Q: What does r2SCAN give for tetragonal MoW5V4 (#123)?
A: The Vzz(Mo) is 0.28 ×10²¹ V/m², the ηQ(Mo) is 0.00, the Mo quadrupolar coupling constant CQ (absolute value) is 0.148 MHz and the highest nuclear quadrupole resonance frequency of molybdenum is 0.044 MHz.

Q: What does r²SCAN+rVV10 give for monoclinic CuAgSbTe3 (#11)?
A: The Vzz(Sb) is -9.44 ×10²¹ V/m², the ηQ(Sb) is 0.13, the Sb quadrupolar coupling constant CQ (absolute value) is 124 MHz and the highest nuclear quadrupole resonance frequency of antimony is 37.1 MHz.

Task: estimate the r²SCAN+rVV10 result for tetragonal SnMg3Se4 (#121).
Answer: Vzz(Sn) 0.22 ×10²¹ V/m², ηQ(Sn) 0.00, Vzz(Se) 3.16 ×10²¹ V/m² and ηQ(Se) 0.92

Task: estimate the r2SCAN result for tetragonal PdNi2Sc5 (#140).
Answer: Vzz(Ni) -4.53 ×10²¹ V/m², ηQ(Ni) 0.39, Ni quadrupolar coupling constant CQ (absolute value) 17.7 MHz, highest nuclear quadrupole resonance frequency of nickel 9.10 MHz, Vzz(Pd) -1.28 ×10²¹ V/m² and ηQ(Pd) 0.00